orthorhombic calcium nickel hydride (Ca2NiH4) (Cmmm) by DFT-PBEsol -> energy of formation -0.46 eV/atom
rhombohedral indium gallium antimonide (In3Ga2Sb5) (R3m) by DFT-PBEsol -> energy of formation -0.07 eV/atom
monoclinic PdNi3GeSi3 (Pm) by DFT-PBEsol -> energy of formation -0.53 eV/atom
NiGa4 (I4/mmm) by DFT-PBEsol -> energy of formation -0.19 eV/atom